Calculated properties

* monoclinic Bi2PdZrO6 in C2, manganese substituting for zirconium: r2SCAN with HSE06 band edges (remark: further charges may be stable; Its formation energy is below zero at every Fermi level, so either the crystal takes up this defect in bulk, or a competing phase that would limit it isn't listed) (3+/0) defect level above the top of the valence band 0.01 eV, (3+/0) defect level below the bottom of the conduction band 2.61 eV
* HfSiO4 in I41/amd, Si vacancy: PBE0 (remark: v_Si(-4) may not be converged; v_Si can rearrange into a lower defect) (1−/4−) defect level above the top of the valence band 3.44 eV
* ZnTe in P63mc, interstitial Te: r2SCAN+rVV10 with HSE06 band edges (2+/1+) defect level above the top of the valence band 0.03 eV, (2+/1+) defect level below the bottom of the conduction band 2.30 eV, (1+/0) defect level above the top of the valence band 0.36 eV, donor ionization energy (1+/0) 1.96 eV, (0/2−) defect level above the top of the valence band 2.07 eV, (0/2−) defect level below the bottom of the conduction band 0.25 eV
* Al2BiSb in I-42d, Sb on Al's site: r2SCAN+rVV10 with HSE06 band edges (2+/1+) defect level above the top of the valence band 0.38 eV, (2+/1+) defect level below the bottom of the conduction band 0.89 eV, (1+/0) defect level above the top of the valence band 0.73 eV, donor ionization energy (1+/0) 0.54 eV, acceptor ionization energy (0/1−) 1.21 eV, (0/1−) defect level below the bottom of the conduction band 0.06 eV
* monoclinic MgGa4O7 in C2/c, nitrogen substituting for oxygen, Wyckoff site 8f, x = 0.2, y = 0.44, z = 0.06: HSE06 hybrid DFT (remark: further charges may be stable) acceptor ionization energy (0/1−) 2.28 eV, (0/1−) defect level below the bottom of the conduction band 2.22 eV
* MgTe in F-43m, Sb on Te's site: DD-RSH-CAM (3+/1+) defect level above the top of the valence band 0.35 eV, (3+/1+) defect level below the bottom of the conduction band 3.68 eV, (1+/0) defect level above the top of the valence band 1.07 eV, donor ionization energy (1+/0) 2.96 eV, acceptor ionization energy (0/1−) 1.39 eV, (0/1−) defect level below the bottom of the conduction band 2.64 eV
* trigonal MgZn2N2 in P-3m1, nitrogen monovacancy: HSE06 hybrid DFT (remark: further charges may be stable) (1+/0) defect level above the top of the valence band 1.45 eV, donor ionization energy (1+/0) 0.00 eV
* hexagonal Ga(IO3)3 in P63, zinc substituting for gallium: HSE06 hybrid DFT (remark: further charges may be stable) (3+/1+) defect level above the top of the valence band 0.61 eV, (3+/1+) defect level below the bottom of the conduction band 4.30 eV, (1+/1−) defect level above the top of the valence band 0.97 eV, (1+/1−) defect level below the bottom of the conduction band 3.93 eV
* cubic MgZn3Se4 in P-43m, native zinc interstitial: r2SCAN with HSE06 band edges (remark: further charges may be stable) (2+/0) defect level above the top of the valence band 2.07 eV, (2+/0) defect level below the bottom of the conduction band 0.56 eV
* KSc2F7 in Cmmm, interstitial K: r2SCAN with HSE06 band edges (remark: further charges may be stable) (1+/0) defect level above the top of the valence band 6.82 eV, donor ionization energy (1+/0) 1.52 eV
* monoclinic BaAs2 in Pc, tellurium substituting for arsenic, 2a site at (0.9, 0.35, 0.71): HSE06 hybrid DFT (1+/0) defect level above the top of the valence band 0.65 eV, donor ionization energy (1+/0) 0.17 eV, acceptor ionization energy (0/1−) 0.65 eV, (0/1−) defect level below the bottom of the conduction band 0.17 eV
* rhombohedral In2S3 in R-3c, phosphorus substituting for sulfur: HSE06 hybrid DFT (3+/1+) defect level above the top of the valence band 1.07 eV, (3+/1+) defect level below the bottom of the conduction band 0.32 eV
* rhombohedral HgIn4As4Se in R3m, indium monovacancy, 3a site at (0, 0, 0.6): r2SCAN+rVV10 with HSE06 band edges (1+/0) defect level above the top of the valence band 0.30 eV, donor ionization energy (1+/0) 0.00 eV
* cubic Y2O3, defect pair of germanium substituting for yttrium and aluminum substituting for yttrium: PBE0 (remark: the host may rearrange around Al_Y–Ge_Y(+3)) (3+/2+) defect level above the top of the valence band 0.78 eV
* tetragonal SrZrO3 in I4/mcm, lithium substituting for strontium: DD-RSH-CAM (remark: further charges may be stable; The perfect crystal gains by a distortion that a defect or a carrier set off in another calculation, so it is probably unstable at 0 K, and these numbers are for the undistorted form) (1+/0) defect level above the top of the valence band 1.61 eV, donor ionization energy (1+/0) 4.87 eV, acceptor ionization energy (0/1−) 1.91 eV, (0/1−) defect level below the bottom of the conduction band 4.57 eV
* monoclinic ZnSnSbAs in Cc, carbon substituting for arsenic: r2SCAN+rVV10 with HSE06 band edges acceptor ionization energy (0/1−) 0.01 eV, (0/1−) defect level below the bottom of the conduction band 0.50 eV